Simulation summary

Crystal & System & Theory & Remark & Result \\
\hline
M-phase (P21/c) ZrO2 (010) film with 6 layers of metal ions and vacuum on both sides & with 1 adsorbed HCl per face in a 27 Å² surface unit cell & r2SCAN+rVV10 & the same calculation in HSE06 missed its lab check; sensitive to the arrangement of H; the k-mesh can miss a band edge & bulk-referenced ionization potential (average of the two surfaces) 8.37 eV \\
freestanding HfO2 membrane with (100) faces and 8 cation layers, derived from the polar oIII polymorph (Pca2_1) & polar axis ∥ c, surface O-to-F exchange (2 F per O) at a coverage of 2 exchanged O per 25 Å² on each face & one-shot HSE06 on r2SCAN+rVV10 orbitals and geometries & not checked against measurements; the k-mesh can miss a band edge & mean ionization potential (IP) of the top and bottom surfaces 10.29 eV; mean of the top- and bottom-surface EAs 3.99 eV; theoretical electronic band gap (counting any surface states) 6.3 eV \\
M-phase (P21/c) Hf0.5Zr0.5O2 (-101) film with 7 layers of metal ions and vacuum on both sides & layered order with Hf and Zr each on every other plane, no surface passivation & r2SCAN+rVV10 & the same calculation in HSE06 missed its lab check; the k-mesh can miss a band edge & bulk-referenced ionization potential (average of the two surfaces) 6.71 eV \\